First-principles data

DD-PBE0 on HSE06 geometries run on monoclinic ZrO2 [P21/c], Ga on Zr's site next to Ge on Zr's site, charge 0, spin 1/2, about C1 symmetry, nucleus: Zr with 7 O at 2.09 to 2.25 Å, 3.36 Å from the atom with the most spin (remark: a lower, rearranged state exists) finished: ⁹¹Zr quadrupole coupling constant CQ = -24.1 MHz, spin density integrated over the atom's Voronoi cell = -0.004 electrons